Task: estimate the DFT-r2SCAN result for B-doped layered hexagonal GaN (8.33% of cation sites, layers held flat) (clamped to the wurtzite phase's (0001) plane at +2% biaxial strain, one quasi-random Ga44B4N48 cell) (remark: not checked against measurements).
Answer: energy above the wurtzite film 409.6 meV per formula unit

Task: estimate the PBEsol (partly with r2SCAN force constants) + T-matrix and Boltzmann transport result for P on B's site in BN (F-43m) (charge +1, 1 unpaired electron, no free-carrier scattering, 1e20 defects/cm³) (remark: the same calculation in r2SCAN missed its lab check on dopants that give free carriers; the defect's scattering is probably a little low; leaves out scattering by the defect's spin or reorientation).
Answer: phonon thermal conductivity k_ph at 300 K for a Casimir length of 20 nm 57.4 W m⁻¹ K⁻¹, phonon thermal conductivity k_ph at 300 K for a Casimir length of 100 nm 142 W m⁻¹ K⁻¹ and phonon thermal conductivity k_ph at 300 K for a Casimir length of 1000 nm 279 W m⁻¹ K⁻¹

Q: What does PBE0-D3(BJ)//ωB97X-D3(BJ) give for gas-phase CF2⁺ formation via e⁻ + CHF2CF2 → CHF2 + CF2⁺ + 2e⁻ (parent molecule: 1,1,2,2-tetrafluoroethyl radical) (remark: not checked against measurements)?
A: The 0 K thermochemical threshold energy is 13.63 eV.

Q: What does ωB97M-V//ωB97X-D3(BJ) give for the F⁻ + SiF2(O2CH) dissociation channel of isolated SiF3(O2CH)⁻ (remark: not checked against measurements)?
A: The D(0 K) is 3.91 eV.

Task: estimate the transition-state theory with Eckart tunneling on r2SCAN-D4//ωB97X-D3(BJ) result for the gas-phase reaction Mo(MeCp)(CO)2(NO) + SiH(NH2)3 → MoH(CO)2(NO) + Si(NH2)3(cyclo[C(CH3)CHCHCHCH]) (second reactant: a molecular model of a hydride on nitride; surface modeled: silicon nitride) (remark: not checked against measurements; in ωB97M-V at 300 °C it's limited by the products' separation, so only an upper bound; another of the model's groups binds in the highest saddle, which may lie too low).
Answer: log10 of the bimolecular rate constant in cm³/(molecule·s) at 100 °C (high-pressure limit) -50.8, log10 of the bimolecular rate constant in cm³/(molecule·s) at 200 °C (high-pressure limit) -41.7, log10 of the bimolecular rate constant in cm³/(molecule·s) at 300 °C (high-pressure limit) -35.7 and log10 of the bimolecular rate constant in cm³/(molecule·s) at 400 °C (high-pressure limit) -31.5

Q: What does ωB97X-D3(BJ) give for gaseous Al(iBu)2⁺ (singlet, cation of: diisobutylaluminium)?
A: The ZPE correction is 6.636 eV.

Task: estimate the rev-vdW-DF2 result for Ru4 cluster adsorbed on the clean (-111) surface of monoclinic ZrO2 (lowest form found, unreacted with the surface) (remark: the same calculation in r2SCAN+rVV10 missed its lab check).
Answer: formation energy per atom with respect to bulk metal 2.70 eV, energy released per atom on forming the adsorbed cluster from free gas-phase atoms (positive if exothermic) 4.46 eV and energy to split into supported clusters of 2 and 2 atoms 2.59 eV

Task: estimate the PBE0-D3(BJ)//ωB97X-D3(BJ) result for dissociative electron ionisation of isolated HNiPr2 to (CH3)2CHNHCH(CH2)CH3⁺ + H + 2e⁻ (cation rearranged) (parent molecule: diisopropylamine).
Answer: 0 K thermochemical threshold energy 8.46 eV

Task: estimate the r2SCAN+rVV10 result for adsorbed HfCl4 on bare Pd(111) (coverage 0.95 per nm², intact) (remark: this method missed its lab check).
Answer: E_ads (negative for stable adsorption) -2.24 eV

Task: estimate the r2SCAN-D4//ωB97X-D3(BJ) result for the gas-phase dissociative ionization e⁻ + PO2(OH) → PO(OH)⁺ + O + 2 e⁻ (remark: not checked against measurements).
Answer: 0 K thermochemical threshold energy 15.77 eV

Task: estimate the harmonic transition-state theory on optB88-vdW//rev-vdW-DF2 result for the reaction CH3NCH* → CH3N* + CH* on Al/Co-terminated CoAl(110) (remark: the same calculation in rev-vdW-DF2 missed its lab check on barriers).
Answer: log10 of the forward rate coefficient in s⁻¹ at 200 °C 2.4, log10 of the forward rate coefficient in s⁻¹ at 300 °C 4.3, log10 of the forward rate coefficient in s⁻¹ at 400 °C 5.7 and log10 k_b (s⁻¹ per site, unit coverages) at 300 °C 1.9

Task: estimate the DFT-r2SCAN result for the Si_Al-v_O associate in corundum (aluminum oxide) (in its lowest form at each charge) (remark: not checked against measurements).
Answer: defect relaxation volume in charge state +1 at E_F = E_VBM -2.7 Å^3, Ω_rel for q = +1 with E_F at the conduction-band minimum 5.2 Å^3, linear strain dependence of the formation energy under in-plane biaxial tension on (001), defect charge +1, Fermi level pinned at the valence band edge 160 meV/%, rate of change of the formation energy with uniaxial-stress tensile strain along [100], q = +1, Fermi energy at the valence band edge, lowest value over orientations 36 meV/% and formation energy change per unit tensile strain under [100] uniaxial stress, highest value over orientations, q = +1, E_F at the valence band maximum 72 meV/%

Q: What does DLPNO-CCSD(T)/CBS//B3LYP-D4 plus ωB97M-V/SMD solvation give for the rupture of the Si–N linkage of Si(NHSiH3)F2–NHSiH3 (a molecular model of silicon nitride) on reaction with the F⁻ ion in water (3 further explicit waters, etchant at 1 mol/L, associative path) (remark: this method missed its lab check)?
A: The Gibbs free energy of the reactant complex relative to the separated reactants at 25 °C is 26.7 kJ mol⁻¹, the ΔG‡(TS1) vs. separated reactants (Si–O formation + H transfer, 25 °C) is 57.8 kJ mol⁻¹, the free-energy difference at 25 °C (first intermediate, an adduct, minus separated reactants) is 26.6 kJ mol⁻¹, the Gibbs free energy of TS2 (2 H transfers) relative to the separated reactants at 25 °C is 61.1 kJ mol⁻¹, the relative Gibbs energy of the adduct INT2 (25 °C, separated reactants as zero) is 16.1 kJ mol⁻¹ and the Gibbs energy of the third activated complex (Si-F bond forming) minus the summed Gibbs energies of the individual reactants at 25 °C is 59.2 kJ mol⁻¹.

Q: What does rev-vdW-DF2//r2SCAN+rVV10 give for the reaction Al(C2H5)2* + F* + C2H6(g) → Al(C2H5)3* + HF(g) at the added Al atom (originally bonded to 5 F) on α-AlF3(01-12) with one added AlF3 unit (1.92 nm² cell) (remark: not checked against measurements; a state may be metastable)?
A: The ΔE of ligand uptake is 2.85 eV.

Task: estimate the PBE0-D3(BJ)//ωB97X-D3(BJ) result for the gas-phase dissociative electron attachment e⁻ + Sb(CF3)Cl2 → Sb(CF3)Cl⁻ + Cl (remark: not checked against measurements).
Answer: 0 K thermochemical threshold energy 1.28 eV

Task: estimate the ωB97M-V//ωB97X-D3(BJ) result for the gas-phase dissociation NbOF⁺ → NbF⁺ + O (remark: not checked against measurements; unsure, as CCSD(T) disagrees).
Answer: D(0 K) 6.64 eV